Calculated properties

We ran r2SCAN+rVV10 on a substrate-free ZrO$_{2}$ film 8 cation layers thick, cut parallel to the (100) plane of the tetragonal P42/nmc crystal (indexed with a = 3.6 Å, b = 3.6 Å, c = 5.2 Å, clean slab biaxially strained by -1.5%) (remark: not checked against measurements; the film left that phase as it relaxed, and what it became depends on the search) and found that its slab excess energy over the equally strained bulk, divided by the combined area of both faces is 1.593 J m-2, its formation energy from unstrained monoclinic (P21/c) bulk is 527.0 meV per cation and its magnitude of the vacuum-level step across the film is 0.00 eV.